Simulation summary

Task: estimate the r2SCAN+rVV10 result for Cr$_2$GeTe$_3$ (space group No. 11).
Answer: density 6.11 g/cm³, energy above competing phases 59 meV/atom, cohesive energy 3.50 eV/atom and states at Fermi level 0.30 per eV per atom

Task: estimate the DFT (r2SCAN) result for Cu$_4$Na$_3$O$_8$ (space group No. 12) (remark: the magnetic order is undecided).
Answer: largest atomic moment 0.11 μB, magnetisation 0.07 T and size of the spin polarisation at Fermi level 97 %

Task: estimate the a photovoltaic cell's simulation (drift-diffusion, with HSE06's gap and AMSET on r2SCAN's bands) result for SnGeSe2 (space group Pmc21).
Answer: cell efficiency under the laser at 450 nm 17.9 %, fill factor under the laser at 450 nm 77 %, short-circuit current per watt under the laser at 450 nm 363 mA/W and open-circuit voltage under the laser at 450 nm 0.64 V

Task: estimate the DFT (r2SCAN) result for the (20-21) surface of MnFe6Ni (space group P-6m2).
Answer: surface energy 2.15 J/m2

Task: estimate the PBEsol+DMFT at 600 K with a fixed double counting result for CCoLu (space group No. 131) (double counting: fixed, bands: pbesol, kelvin: 600).
Answer: magnetic ions' share of the states at the poorer edge of the gap by DMFT, taken as 0 if there is no gap or a wide band sets it 0.00 %

Task: estimate the hybrid DFT (HSE06) result for CrK$_3$Mn$_2$P$_3$ (space group No. 67).
Answer: computed band gap 1.07 eV

Q: What does PBEsol+DMFT at 600 K with a fixed double counting give for LuMnAl2 (space group Cmcm) (double counting: fixed, bands: pbesol, kelvin: 600)?
A: The magnetic ions' share of the states at the poorer edge of the gap by DMFT, taken as 0 if there is no gap or a wide band sets it is 0.00 %.

Task: estimate the AFQMC on cohesion (against r2SCAN) result for MgCN2 (space group R-3m).
Answer: correction by AFQMC to the cohesive energy -0.08 eV per atom

Q: What does r2SCAN+rVV10 give for Ni$_3$Sb$_4$Ti (space group No. 156)?
A: The density is 7.91 g/cm³, the cohesive energy is 4.17 eV/atom and the states at Fermi level is 0.614 per eV per atom.

Task: estimate the DFT (r2SCAN) result for RaBaCuInS4 (space group P21/c) (no spin).
Answer: volume 26.5 Å³/atom

Q: What does DFT (r2SCAN) give for Be$_{12}$C$_{10}$Ta$_3$ (space group No. 25)?
A: The density is 6.52 g/cm³, the cohesive energy is 6.03 eV/atom and the states at Fermi level is 0.111 per eV per atom.

Q: What does r2SCAN+rVV10 give for NiCoMoS4 (space group R3m)?
A: The largest atomic moment is 0.85 μB, the magnetisation is 0.00 T, the size of the spin polarisation at Fermi level is 0.00 % and the lead of parallel spins over the best other order is -14.6 meV per magnetic atom.

Q: What does SCAN give for Mn7Os2Ir2Ga (space group I-4m2)?
A: The computed band gap is 0.00 eV.

Q: What does DFT (r2SCAN) give for Al$_9$P (space group No. 63)?
A: The volume is 17.5 Å³/atom.

Task: estimate the DFT (r2SCAN) result for AuFeNi$_2$ (space group No. 2).
Answer: volume 12.7 Å³/atom

Q: What does DFT (r2SCAN) give for a (112)-oriented surface of CoMn (space group No. 74)?
A: The work function is 4.31 eV.